At the harmonic transition-state theory on optB88-vdW//rev-vdW-DF2 level, the reaction Ru(acac)* → Ru* + acac* on Ru(0001) (acac: acetylacetonate) (remark: the same calculation in rev-vdW-DF2 missed its lab check on barriers) shows a 200 °C forward rate constant, log10(k/s⁻¹) of 5.5, a 300 °C forward rate constant, log10(k/s⁻¹) of 6.6, a 400 °C forward rate constant, log10(k/s⁻¹) of 7.4 and a log10(k_rev/s⁻¹) at 300 °C, per site at unit coverages of 7.7.
According to harmonic transition-state theory on RPBE//rev-vdW-DF2, MoO2Br2* dissociation to MoOBr2* + O* on Br/Mo(110) with 5.3 Br atoms/nm² (surface cell area 1.12 nm²) (remark: the layer rearranges into a higher form than its reference, and a lower one may exist; the saddle has no imaginary mode on a rigid slab; may be too fast, as any rise to the separated fragments isn't counted) has a 200 °C forward rate constant, log10(k/s⁻¹) of 13.0, a 300 °C forward rate constant, log10(k/s⁻¹) of 13.1 and a 400 °C forward rate constant, log10(k/s⁻¹) of 13.1.